Relaxed structures from a DFT study of these cases:
- MoCl5 adsorbed on a full inhibitor layer of (dimethylamino)trimethylsilane (bound by SiMe3(NMe2) + H* → SiC3H9* + C2H7N; 2.3 per nm²) on hydroxylated rutile SnO2(110), with 4.7 terminal OH and 4.7 bridging OH per nm²
- the reaction O-H* + MoCl5 → O-MoCl4* + HCl at a full inhibitor layer of (dimethylamino)trimethylsilane (bound by SiMe3(NMe2) + H* → SiC3H9* + C2H7N; 2.3 per nm²) on hydroxylated rutile SnO2(110), with 4.7 terminal OH and 4.7 bridging OH per nm²
- the reaction O-[C3H9Si]* + MoCl5 → O-MoCl4* + [C3H9Si]Cl at a full inhibitor layer of (dimethylamino)trimethylsilane (bound by SiMe3(NMe2) + H* → SiC3H9* + C2H7N; 2.3 per nm²) on hydroxylated rutile SnO2(110), with 4.7 terminal OH and 4.7 bridging OH per nm²
- MoCl5 adsorbed on a full inhibitor layer of (dimethylamino)trimethylsilane (bound by SiMe3(NMe2) + H* → SiC3H9* + C2H7N; 2.3 per nm²), less one molecule per cell, on hydroxylated rutile SnO2(110), with 4.7 terminal OH and 4.7 bridging OH per nm²
- the reaction O-H* + MoCl5 → O-MoCl4* + HCl at a full inhibitor layer of (dimethylamino)trimethylsilane (bound by SiMe3(NMe2) + H* → SiC3H9* + C2H7N; 2.3 per nm²), less one molecule per cell, on hydroxylated rutile SnO2(110), with 4.7 terminal OH and 4.7 bridging OH per nm²
- the reaction O-[C3H9Si]* + MoCl5 → O-MoCl4* + [C3H9Si]Cl at a full inhibitor layer of (dimethylamino)trimethylsilane (bound by SiMe3(NMe2) + H* → SiC3H9* + C2H7N; 2.3 per nm²), less one molecule per cell, on hydroxylated rutile SnO2(110), with 4.7 terminal OH and 4.7 bridging OH per nm²

They can include metastable forms and reference structures, such as a clean host or a free molecule. Learned potentials proposed many of the starting structures, and made any amorphous part.

A slab (C9Cl4H47MoO108Si3Sn48, net moment 1 μB), relaxed in r2SCAN+rVV10 with the first 90 atoms held:
220
Lattice="11.7086 0 0 4.0184 10.9974 0 0 0 35" pbc="T T F"
H 0.828 0.143 6.003
H 3.453 1.976 6.006
H 6.062 3.806 6
H 8.692 5.643 6.003
H 11.317 7.475 6.007
H 13.927 9.304 6.001
O 2.922 1.295 6.444
O 5.537 3.125 6.444
O 8.164 4.962 6.444
O 10.786 6.794 6.445
O 13.402 8.622 6.445
O 4.319 10.459 6.444
H 6.565 1.755 6.693
H 9.187 3.588 6.692
H 11.807 5.422 6.694
H 2.718 7.256 6.695
H 5.341 9.089 6.694
H 7.963 10.921 6.693
O 7.095 1.01 7.107
O 9.716 2.843 7.107
O 12.337 4.676 7.109
O 3.249 6.51 7.108
O 5.871 8.343 7.108
O 8.492 10.176 7.108
O 9.669 0.12 8.24
O 12.29 1.953 8.241
O 3.202 3.786 8.242
O 5.824 5.619 8.24
O 8.445 7.452 8.241
O 11.066 9.284 8.242
Sn 2.659 1.777 8.392
Sn 5.279 3.61 8.392
Sn 7.901 5.443 8.391
Sn 10.522 7.275 8.392
Sn 13.143 9.109 8.392
Sn 4.056 10.942 8.392
Sn 8.5 1.793 8.464
Sn 11.122 3.626 8.466
Sn 2.034 5.459 8.466
Sn 4.655 7.292 8.465
Sn 7.277 9.125 8.466
Sn 9.898 10.958 8.466
O 4.719 1.633 8.638
O 7.339 3.466 8.635
O 9.961 5.299 8.638
O 12.582 7.132 8.639
O 3.494 8.965 8.635
O 6.116 10.798 8.637
O 7.262 0.776 9.745
O 9.883 2.609 9.745
O 12.504 4.442 9.746
O 3.417 6.274 9.745
O 6.038 8.107 9.745
O 8.659 9.94 9.746
O 11.658 0.071 10.449
O 2.571 1.904 10.45
O 5.192 3.738 10.449
O 7.813 5.571 10.449
O 10.434 7.403 10.45
O 13.055 9.236 10.45
Sn 1.314 0.911 11.747
O 5.114 1.058 11.712
Sn 3.936 2.744 11.747
O 7.735 2.891 11.712
Sn 6.556 4.577 11.747
O 10.356 4.724 11.713
Sn 9.178 6.41 11.747
O 12.977 6.557 11.713
Sn 11.799 8.243 11.747
O 3.89 8.39 11.713
Sn 14.42 10.076 11.748
O 6.511 10.223 11.714
Sn 7.173 0.905 11.802
Sn 9.794 2.737 11.802
Sn 12.415 4.57 11.802
Sn 3.328 6.403 11.802
Sn 5.949 8.236 11.802
Sn 8.57 10.069 11.802
O 9.226 0.759 11.857
O 11.847 2.592 11.857
O 2.76 4.425 11.857
O 5.381 6.258 11.858
O 8.002 8.091 11.858
O 10.623 9.924 11.857
O 2.657 1.782 13.054
O 5.278 3.615 13.054
O 7.899 5.448 13.054
O 10.52 7.281 13.055
O 13.141 9.114 13.055
O 4.054 10.947 13.054
O 9.753 2.802 13.843
O 7.123 0.959 13.851
O 12.375 4.633 13.855
O 3.286 6.472 13.857
O 5.905 8.297 13.863
O 8.523 10.133 13.858
O 8.413 7.495 15.049
Sn 11.7 0.014 15.097
O 9.65 0.163 15.07
Sn 2.608 1.844 15.095
Sn 8.47 1.851 15.146
O 12.261 1.991 15.067
Sn 5.234 3.683 15.086
O 3.179 3.825 15.066
Sn 7.849 5.517 15.089
O 5.795 5.668 15.054
Sn 10.469 7.345 15.083
Sn 13.102 9.178 15.093
O 11.044 9.326 15.067
Sn 5.835 0 15.183
O 4.665 1.696 15.194
O 7.29 3.536 15.162
Sn 11.082 3.676 15.167
O 9.906 5.361 15.167
Sn 13.721 5.515 15.17
O 12.529 7.194 15.191
Sn 4.623 7.347 15.184
O 3.452 9.032 15.174
Sn 7.241 9.175 15.174
O 6.061 10.86 15.186
O 7.189 0.904 16.439
O 9.824 2.679 16.458
O 12.45 4.525 16.455
O 3.359 6.377 16.488
O 5.957 8.241 16.503
O 8.565 10.022 16.494
O 2.529 1.918 17.148
O 5.172 3.798 17.131
O 7.755 5.641 17.133
O 10.379 7.435 17.124
O 13.086 9.255 17.137
O 11.676 0.066 17.182
O 10.298 4.767 18.221
O 5.022 1.067 18.343
O 7.697 2.954 18.27
O 12.958 6.61 18.346
Sn 1.282 0.955 18.448
Sn 3.923 2.785 18.377
Sn 6.534 4.627 18.422
Sn 9.142 6.436 18.404
Sn 11.777 8.259 18.363
O 3.834 8.434 18.385
O 10.672 9.955 18.354
Sn 14.393 10.124 18.439
Sn 7.137 0.963 18.484
Sn 12.371 4.613 18.503
O 6.523 10.281 18.548
O 9.224 0.811 18.648
O 11.781 2.607 18.638
Sn 9.726 2.819 18.56
O 2.742 4.456 18.567
Sn 3.287 6.44 18.593
Sn 5.887 8.319 18.577
Sn 8.612 10.067 18.61
O 5.382 6.312 18.663
O 7.943 8.096 18.699
O 2.54 2.004 19.694
O 5.336 3.537 19.738
O 10.554 7.217 19.728
O 13.054 9.189 19.708
O 7.929 5.421 19.76
O 4.105 10.87 19.846
H 5.873 2.761 20.122
H 11.08 6.454 20.135
H 8.468 4.673 20.167
O 6.803 1.427 20.406
O 11.996 5.068 20.424
O 9.445 3.372 20.503
H 13.395 8.784 20.529
O 9.218 10.106 20.529
H 2.75 1.672 20.585
O 3.249 6.632 20.589
H 6.228 0.708 20.733
O 5.3 8.569 20.664
H 11.372 4.418 20.785
H 4.607 7.865 20.776
H 3.944 3.514 21.5
H 2.162 3.65 21.464
H 11.578 8.135 21.638
Mo 4.7 10.324 21.647
Cl 6.886 10.923 21.588
H 8.703 7.113 21.662
H 9.076 0.73 21.862
H 6.548 3.69 21.942
C 3.073 3.968 21.969
Si 9.447 9.431 22.027
H 11.851 9.848 22.039
Si 9.02 3.187 22.114
Si 3.175 5.828 22.057
H 7.323 8.099 22.144
Cl 11.905 1.49 22.218
C 11.24 8.968 22.247
H 7.479 5.148 22.314
H 5.616 6.193 22.304
C 8.385 7.927 22.317
Cl 14.428 9.332 22.274
C 7.417 4.072 22.477
H 12.477 6.221 22.556
C 8.809 1.419 22.661
H 7.761 1.243 22.908
H 10.145 5.235 22.91
H 5.269 0.758 22.988
H 3.023 3.608 23.001
H 11.316 3.919 22.974
C 4.747 6.262 22.96
C 10.265 4.167 23.119
C 13.412 6.299 23.108
H 11.401 8.7 23.295
H 4.72 7.266 23.381
H 8.503 7.588 23.351
C 9.24 10.736 23.381
H 9.419 1.176 23.533
H 7.22 3.925 23.545
H 13.476 7.287 23.559
H 4.909 5.564 23.786
Cl 5.295 9.692 23.821
H 13.363 5.57 23.924
H 8.303 10.648 23.931
H 10.06 10.626 24.096
H 10.047 4.029 24.183

A slab (C6Cl5H40MoO108Si2Sn48, net moment 1 μB), relaxed in r2SCAN+rVV10 with the first 90 atoms held:
210
Lattice="11.7086 0 0 4.0184 10.9974 0 0 0 32.5" pbc="T T F"
H 0.828 0.143 6.004
H 3.453 1.976 6.006
H 6.062 3.806 6
H 8.692 5.643 6.003
H 11.317 7.475 6.007
H 13.927 9.304 6.001
O 2.922 1.295 6.444
O 5.537 3.125 6.444
O 8.164 4.962 6.444
O 10.786 6.794 6.445
O 13.402 8.622 6.445
O 4.319 10.459 6.444
H 6.565 1.755 6.693
H 9.187 3.588 6.692
H 11.807 5.422 6.694
H 2.718 7.256 6.695
H 5.341 9.089 6.694
H 7.963 10.921 6.693
O 7.095 1.01 7.107
O 9.716 2.843 7.107
O 12.337 4.676 7.109
O 3.249 6.51 7.108
O 5.871 8.343 7.108
O 8.492 10.176 7.108
O 9.669 0.12 8.24
O 12.29 1.953 8.241
O 3.202 3.786 8.242
O 5.824 5.619 8.24
O 8.445 7.452 8.241
O 11.066 9.284 8.242
Sn 2.659 1.777 8.392
Sn 5.279 3.61 8.392
Sn 7.901 5.443 8.391
Sn 10.522 7.275 8.392
Sn 13.143 9.109 8.392
Sn 4.056 10.942 8.392
Sn 8.5 1.793 8.464
Sn 11.122 3.626 8.466
Sn 2.034 5.459 8.466
Sn 4.655 7.292 8.465
Sn 7.277 9.125 8.466
Sn 9.898 10.958 8.466
O 4.719 1.633 8.638
O 7.339 3.466 8.635
O 9.961 5.299 8.638
O 12.582 7.132 8.639
O 3.494 8.965 8.635
O 6.116 10.798 8.637
O 7.262 0.776 9.745
O 9.883 2.609 9.745
O 12.504 4.442 9.746
O 3.417 6.274 9.745
O 6.038 8.107 9.745
O 8.659 9.94 9.746
O 11.658 0.071 10.449
O 2.571 1.904 10.45
O 5.192 3.738 10.449
O 7.813 5.571 10.449
O 10.434 7.403 10.45
O 13.055 9.236 10.45
Sn 1.314 0.911 11.747
O 5.114 1.058 11.712
Sn 3.936 2.744 11.747
O 7.735 2.891 11.712
Sn 6.556 4.577 11.747
O 10.356 4.724 11.713
Sn 9.178 6.41 11.747
O 12.977 6.557 11.713
Sn 11.799 8.243 11.747
O 3.89 8.39 11.713
Sn 14.42 10.076 11.748
O 6.511 10.223 11.714
Sn 7.173 0.905 11.802
Sn 9.794 2.737 11.802
Sn 12.415 4.57 11.802
Sn 3.328 6.403 11.802
Sn 5.949 8.236 11.802
Sn 8.57 10.069 11.803
O 9.226 0.759 11.857
O 11.847 2.592 11.857
O 2.76 4.425 11.858
O 5.381 6.258 11.858
O 8.002 8.091 11.858
O 10.623 9.924 11.857
O 2.657 1.782 13.054
O 5.278 3.615 13.054
O 7.899 5.448 13.054
O 10.52 7.281 13.055
O 13.141 9.114 13.055
O 4.054 10.947 13.054
O 9.741 2.804 13.845
O 12.364 4.642 13.844
O 3.279 6.478 13.844
O 8.522 10.136 13.849
O 7.124 0.972 13.85
O 5.903 8.309 13.853
O 12.26 1.996 15.046
O 3.177 3.834 15.043
O 5.796 5.666 15.039
Sn 11.696 0.016 15.102
O 9.645 0.162 15.051
Sn 2.606 1.853 15.097
Sn 5.231 3.685 15.098
Sn 11.079 3.675 15.146
Sn 7.848 5.517 15.102
Sn 13.714 5.515 15.144
Sn 10.47 7.351 15.097
O 8.414 7.494 15.052
Sn 13.095 9.184 15.106
O 11.044 9.328 15.056
Sn 5.841 0.011 15.161
O 4.665 1.7 15.185
Sn 8.469 1.845 15.159
O 7.29 3.531 15.185
O 9.906 5.364 15.186
O 12.532 7.197 15.192
Sn 4.622 7.343 15.15
O 3.443 9.027 15.194
Sn 7.244 9.18 15.166
O 6.064 10.864 15.187
O 7.218 0.848 16.448
O 12.449 4.522 16.428
O 9.836 2.685 16.459
O 3.362 6.364 16.454
O 5.962 8.194 16.465
O 8.614 10.002 16.455
O 2.506 1.988 17.148
O 5.151 3.822 17.148
O 11.621 0.113 17.163
O 7.748 5.649 17.16
O 10.397 7.457 17.152
O 13.028 9.3 17.176
O 5.053 1.112 18.194
O 6.486 10.294 18.248
O 7.695 2.961 18.262
O 10.315 4.787 18.25
O 12.946 6.627 18.29
Sn 1.292 0.953 18.433
Sn 3.914 2.783 18.416
Sn 9.145 6.453 18.43
Sn 11.762 8.292 18.425
O 3.807 8.419 18.401
Sn 7.117 0.983 18.497
Sn 9.74 2.812 18.537
Sn 6.522 4.623 18.452
Sn 12.364 4.62 18.456
Sn 3.282 6.447 18.519
Sn 5.908 8.311 18.515
Sn 8.524 10.141 18.536
Sn 14.39 10.136 18.464
O 2.731 4.451 18.591
O 7.988 8.13 18.643
O 10.596 9.963 18.634
O 9.2 0.811 18.654
O 11.822 2.626 18.669
O 5.34 6.302 18.684
O 2.689 1.753 19.785
O 5.299 3.569 19.776
O 7.937 5.412 19.79
O 10.549 7.254 19.785
O 13.077 9.188 19.796
O 4.109 10.904 19.794
H 3.22 1.03 20.221
H 5.834 2.802 20.18
H 8.464 4.668 20.215
H 11.065 6.534 20.236
H 4.651 10.151 20.207
O 6.735 1.47 20.41
O 12.209 5.176 20.393
O 5.725 8.913 20.407
O 9.472 3.314 20.453
O 8.362 10.676 20.469
H 13.608 5.985 20.572
O 2.779 6.481 20.584
H 13.452 8.73 20.569
H 6.111 0.818 20.765
H 12.015 4.484 21.038
H 5.484 8.21 21.03
H 7.833 7.737 21.408
H 8.604 0.469 21.546
H 10.373 0.452 21.681
Si 9.527 2.728 22.01
Cl 5.488 6.164 22.034
Si 8.302 10.111 22.04
C 9.454 0.876 22.09
H 9.463 7.941 22.061
H 12.003 2.797 22.204
C 8.422 8.257 22.161
Cl 3.367 8.781 22.425
H 5.851 10.472 22.358
H 7.16 3.298 22.465
Cl 2.947 4.168 22.467
H 10.73 10.445 22.544
Mo 3.253 6.446 22.614
H 2.766 0.926 22.766
C 11.164 3.214 22.774
C 6.77 10.83 22.824
C 8.124 3.561 22.908
H 11.303 4.293 22.888
H 8.22 4.65 22.875
H 5.794 0.894 22.995
Cl 12.665 6.719 22.997
C 9.782 10.799 22.958
H 9.383 0.551 23.132
H 8.07 7.928 23.143
H 11.249 2.787 23.778
H 6.727 10.568 23.885
H 8.099 3.266 23.96
H 9.74 10.444 23.993
Cl 3.758 6.524 24.814

A slab (C6Cl5H40MoO108Si2Sn48, net moment 1 μB), relaxed in r2SCAN+rVV10 with the first 90 atoms held:
210
Lattice="11.7086 0 0 4.0184 10.9974 0 0 0 32.5" pbc="T T F"
H 0.828 0.143 6.004
H 3.453 1.976 6.006
H 6.062 3.806 6
H 8.692 5.643 6.003
H 11.317 7.475 6.007
H 13.927 9.304 6.001
O 2.922 1.295 6.444
O 5.537 3.125 6.444
O 8.164 4.962 6.444
O 10.786 6.794 6.445
O 13.402 8.622 6.445
O 4.319 10.459 6.444
H 6.565 1.755 6.693
H 9.187 3.588 6.692
H 11.807 5.422 6.694
H 2.718 7.256 6.695
H 5.341 9.089 6.694
H 7.963 10.921 6.693
O 7.095 1.01 7.107
O 9.716 2.843 7.107
O 12.337 4.676 7.109
O 3.249 6.51 7.108
O 5.871 8.343 7.108
O 8.492 10.176 7.108
O 9.669 0.12 8.24
O 12.29 1.953 8.241
O 3.202 3.786 8.242
O 5.824 5.619 8.24
O 8.445 7.452 8.241
O 11.066 9.284 8.242
Sn 2.659 1.777 8.392
Sn 5.279 3.61 8.392
Sn 7.901 5.443 8.391
Sn 10.522 7.275 8.392
Sn 13.143 9.109 8.392
Sn 4.056 10.942 8.392
Sn 8.5 1.793 8.464
Sn 11.122 3.626 8.466
Sn 2.034 5.459 8.466
Sn 4.655 7.292 8.465
Sn 7.277 9.125 8.466
Sn 9.898 10.958 8.466
O 4.719 1.633 8.638
O 7.339 3.466 8.635
O 9.961 5.299 8.638
O 12.582 7.132 8.639
O 3.494 8.965 8.635
O 6.116 10.798 8.637
O 7.262 0.776 9.745
O 9.883 2.609 9.745
O 12.504 4.442 9.746
O 3.417 6.274 9.745
O 6.038 8.107 9.745
O 8.659 9.94 9.746
O 11.658 0.071 10.449
O 2.571 1.904 10.45
O 5.192 3.738 10.449
O 7.813 5.571 10.449
O 10.434 7.403 10.45
O 13.055 9.236 10.45
Sn 1.314 0.911 11.747
O 5.114 1.058 11.712
Sn 3.936 2.744 11.747
O 7.735 2.891 11.712
Sn 6.556 4.577 11.747
O 10.356 4.724 11.713
Sn 9.178 6.41 11.747
O 12.977 6.557 11.713
Sn 11.799 8.243 11.747
O 3.89 8.39 11.713
Sn 14.42 10.076 11.748
O 6.511 10.223 11.714
Sn 7.173 0.905 11.802
Sn 9.794 2.737 11.802
Sn 12.415 4.57 11.802
Sn 3.328 6.403 11.802
Sn 5.949 8.236 11.802
Sn 8.57 10.069 11.803
O 9.226 0.759 11.857
O 11.847 2.592 11.857
O 2.76 4.425 11.858
O 5.381 6.258 11.858
O 8.002 8.091 11.858
O 10.623 9.924 11.857
O 2.657 1.782 13.054
O 5.278 3.615 13.054
O 7.899 5.448 13.054
O 10.52 7.281 13.055
O 13.141 9.114 13.055
O 4.054 10.947 13.054
O 7.124 0.973 13.85
O 9.747 2.807 13.848
O 3.277 6.475 13.845
O 5.898 8.308 13.847
O 8.524 10.141 13.847
O 12.363 4.638 13.851
O 3.176 3.831 15.043
O 5.794 5.664 15.042
O 8.418 7.496 15.045
Sn 11.696 0.02 15.099
O 9.643 0.159 15.054
Sn 2.608 1.854 15.1
O 12.263 1.999 15.052
Sn 5.23 3.683 15.098
Sn 7.848 5.518 15.099
Sn 13.711 5.511 15.148
Sn 10.472 7.35 15.098
Sn 7.247 9.18 15.146
Sn 13.092 9.181 15.105
O 11.04 9.329 15.05
Sn 5.843 0.012 15.163
O 4.665 1.697 15.183
Sn 8.47 1.846 15.154
O 7.289 3.532 15.19
Sn 11.082 3.679 15.167
O 9.907 5.365 15.182
O 12.532 7.196 15.194
Sn 4.617 7.342 15.151
O 3.442 9.029 15.192
O 6.065 10.864 15.193
O 7.212 0.852 16.45
O 5.981 8.194 16.44
O 9.835 2.668 16.456
O 12.455 4.538 16.456
O 3.353 6.36 16.456
O 8.603 10.005 16.458
O 5.144 3.805 17.149
O 11.622 0.127 17.158
O 2.517 1.987 17.157
O 7.751 5.656 17.153
O 10.402 7.464 17.153
O 13.007 9.291 17.172
O 5.047 1.113 18.222
O 10.29 4.77 18.192
O 7.7 2.958 18.276
O 3.834 8.448 18.285
O 6.471 10.281 18.305
Sn 1.288 0.959 18.433
Sn 3.907 2.795 18.438
Sn 6.527 4.617 18.432
Sn 9.152 6.446 18.425
O 12.968 6.638 18.384
Sn 14.386 10.129 18.433
Sn 7.116 0.982 18.498
Sn 9.746 2.804 18.535
Sn 12.358 4.638 18.503
Sn 3.292 6.46 18.524
Sn 5.912 8.297 18.477
Sn 11.757 8.289 18.453
Sn 8.525 10.139 18.532
O 9.196 0.802 18.646
O 5.36 6.292 18.611
O 11.826 2.622 18.652
O 2.731 4.474 18.656
O 7.976 8.127 18.675
O 10.592 9.964 18.653
O 2.684 1.744 19.792
O 5.308 3.579 19.778
O 7.926 5.416 19.788
O 10.546 7.225 19.782
O 13.1 9.182 19.799
O 4.078 10.919 19.791
H 3.213 1.017 20.223
H 5.84 2.817 20.186
H 8.444 4.687 20.23
H 11.077 6.449 20.183
H 4.568 10.19 20.255
O 6.763 1.475 20.415
O 11.936 5.097 20.398
O 5.423 8.627 20.414
O 9.541 3.297 20.468
H 13.469 8.61 20.497
O 8.323 10.626 20.473
O 3.337 6.959 20.564
H 4.111 7.594 20.584
H 6.187 0.807 20.814
H 11.355 4.419 20.773
H 6.055 8.383 21.101
H 7.8 7.655 21.423
H 8.693 0.415 21.494
H 10.435 0.428 21.819
Si 9.513 2.704 22.032
Cl 2.768 4.292 21.999
H 9.42 7.893 22.027
Si 8.308 10.078 22.044
C 9.473 0.847 22.119
C 8.383 8.214 22.158
H 5.856 10.496 22.325
H 11.972 2.847 22.395
H 7.112 3.263 22.357
Cl 12.643 7.136 22.476
H 10.744 10.355 22.513
Cl 5.445 6.053 22.564
Mo 3.151 6.453 22.62
H 2.804 0.901 22.799
C 6.778 10.805 22.823
C 11.083 3.252 22.888
C 8.051 3.513 22.855
H 8.153 4.602 22.853
C 9.81 10.723 22.946
H 5.84 0.817 22.995
H 11.202 4.337 22.957
Cl 3.661 8.715 23.017
H 8.057 7.889 23.15
H 9.292 0.536 23.152
H 11.085 2.864 23.911
H 7.967 3.2 23.899
H 6.689 10.506 23.87
H 9.779 10.359 23.978
Cl 2.964 5.975 24.832

A slab (C6H40O108Si2Sn48), relaxed in r2SCAN+rVV10 with the first 90 atoms held:
204
Lattice="11.7086 0 0 4.0184 10.9974 0 0 0 32.5" pbc="T T F"
H 0.828 0.143 6.004
H 3.453 1.976 6.006
H 6.062 3.806 6
H 8.692 5.643 6.003
H 11.317 7.475 6.007
H 13.927 9.304 6.001
O 2.922 1.295 6.444
O 5.537 3.125 6.444
O 8.164 4.962 6.444
O 10.786 6.794 6.445
O 13.402 8.622 6.445
O 4.319 10.459 6.444
H 6.565 1.755 6.693
H 9.187 3.588 6.692
H 11.807 5.422 6.694
H 2.718 7.256 6.695
H 5.341 9.089 6.694
H 7.963 10.921 6.693
O 7.095 1.01 7.107
O 9.716 2.843 7.107
O 12.337 4.676 7.109
O 3.249 6.51 7.108
O 5.871 8.343 7.108
O 8.492 10.176 7.108
O 9.669 0.12 8.24
O 12.29 1.953 8.241
O 3.202 3.786 8.242
O 5.824 5.619 8.24
O 8.445 7.452 8.241
O 11.066 9.284 8.242
Sn 2.659 1.777 8.392
Sn 5.279 3.61 8.392
Sn 7.901 5.443 8.391
Sn 10.522 7.275 8.392
Sn 13.143 9.109 8.392
Sn 4.056 10.942 8.392
Sn 8.5 1.793 8.464
Sn 11.122 3.626 8.466
Sn 2.034 5.459 8.466
Sn 4.655 7.292 8.465
Sn 7.277 9.125 8.466
Sn 9.898 10.958 8.466
O 4.719 1.633 8.638
O 7.339 3.466 8.635
O 9.961 5.299 8.638
O 12.582 7.132 8.639
O 3.494 8.965 8.635
O 6.116 10.798 8.637
O 7.262 0.776 9.745
O 9.883 2.609 9.745
O 12.504 4.442 9.746
O 3.417 6.274 9.745
O 6.038 8.107 9.745
O 8.659 9.94 9.746
O 11.658 0.071 10.449
O 2.571 1.904 10.45
O 5.192 3.738 10.449
O 7.813 5.571 10.449
O 10.434 7.403 10.45
O 13.055 9.236 10.45
Sn 1.314 0.911 11.747
O 5.114 1.058 11.712
Sn 3.936 2.744 11.747
O 7.735 2.891 11.712
Sn 6.556 4.577 11.747
O 10.356 4.724 11.713
Sn 9.178 6.41 11.747
O 12.977 6.557 11.713
Sn 11.799 8.243 11.747
O 3.89 8.39 11.713
Sn 14.42 10.076 11.748
O 6.511 10.223 11.714
Sn 7.173 0.905 11.802
Sn 9.794 2.737 11.802
Sn 12.415 4.57 11.802
Sn 3.328 6.403 11.802
Sn 5.949 8.236 11.802
Sn 8.57 10.069 11.803
O 9.226 0.759 11.857
O 11.847 2.592 11.857
O 2.76 4.425 11.858
O 5.381 6.258 11.858
O 8.002 8.091 11.858
O 10.623 9.924 11.857
O 2.657 1.782 13.054
O 5.278 3.615 13.054
O 7.899 5.448 13.054
O 10.52 7.281 13.055
O 13.141 9.114 13.055
O 4.054 10.947 13.054
O 9.743 2.81 13.85
O 12.36 4.64 13.848
O 3.278 6.477 13.844
O 5.9 8.311 13.849
O 8.52 10.142 13.85
O 7.122 0.976 13.852
O 9.643 0.166 15.045
O 12.261 1.998 15.042
O 3.175 3.83 15.044
O 5.798 5.666 15.044
O 8.417 7.495 15.043
O 11.037 9.331 15.046
Sn 11.695 0.02 15.099
Sn 2.605 1.853 15.1
Sn 5.229 3.687 15.097
Sn 7.85 5.518 15.102
Sn 13.706 5.511 15.146
Sn 10.469 7.352 15.099
Sn 13.09 9.186 15.097
Sn 5.84 0.013 15.163
O 4.664 1.7 15.19
Sn 8.468 1.848 15.158
O 7.288 3.533 15.193
Sn 11.082 3.676 15.16
O 9.908 5.365 15.193
O 12.529 7.198 15.19
Sn 4.622 7.348 15.152
O 3.441 9.031 15.187
Sn 7.246 9.179 15.157
O 6.064 10.864 15.197
O 12.455 4.512 16.447
O 3.369 6.34 16.439
O 7.211 0.856 16.454
O 9.832 2.681 16.466
O 5.988 8.189 16.454
O 8.606 10.007 16.464
O 12.996 9.325 17.15
O 11.611 0.15 17.156
O 2.508 1.981 17.158
O 5.15 3.807 17.15
O 7.76 5.648 17.161
O 10.376 7.48 17.154
O 5.045 1.112 18.225
O 12.928 6.624 18.239
O 3.825 8.452 18.221
O 7.698 2.964 18.293
O 10.306 4.785 18.262
O 6.474 10.288 18.317
Sn 1.281 0.96 18.442
Sn 3.904 2.794 18.424
Sn 6.52 4.628 18.439
Sn 9.145 6.46 18.437
Sn 11.767 8.295 18.423
Sn 14.383 10.129 18.43
Sn 7.115 0.985 18.502
Sn 9.747 2.808 18.543
Sn 12.366 4.646 18.497
Sn 3.275 6.477 18.489
Sn 5.89 8.309 18.508
Sn 8.524 10.135 18.539
O 2.734 4.469 18.649
O 5.35 6.299 18.65
O 9.193 0.804 18.673
O 11.825 2.636 18.687
O 7.969 8.132 18.684
O 10.599 9.965 18.666
O 2.685 1.758 19.8
O 5.303 3.574 19.785
O 7.925 5.417 19.799
O 10.566 7.237 19.784
O 13.169 9.074 19.786
O 4.092 10.892 19.785
H 3.213 1.026 20.22
H 5.837 2.804 20.176
H 8.449 4.682 20.223
H 11.111 6.489 20.185
H 13.702 8.329 20.197
H 4.613 10.112 20.177
O 6.735 1.448 20.427
O 12.152 5.183 20.437
O 3.026 6.971 20.441
O 5.487 8.74 20.441
O 9.521 3.294 20.478
O 8.334 10.636 20.485
H 6.098 0.795 20.758
H 4.869 8.075 20.785
H 11.676 4.5 20.928
H 2.501 6.291 20.888
H 8.71 0.409 21.517
H 7.489 7.74 21.542
H 10.461 0.431 21.789
H 9.238 7.803 21.818
Si 9.515 2.699 22.026
Si 8.249 10.053 22.041
C 9.506 0.843 22.121
C 8.273 8.196 22.145
H 5.812 10.427 22.311
H 11.978 2.925 22.392
H 7.109 3.131 22.392
H 10.68 10.329 22.546
H 2.708 0.882 22.751
H 8.071 4.549 22.837
C 6.714 10.787 22.809
C 11.072 3.285 22.891
C 8.034 3.456 22.872
H 5.773 0.785 23.015
H 11.135 4.373 22.985
C 9.742 10.691 22.975
H 9.35 0.534 23.159
H 8.122 7.892 23.185
H 11.095 2.879 23.906
H 7.989 3.161 23.924
H 6.643 10.518 23.866
H 9.698 10.332 24.007
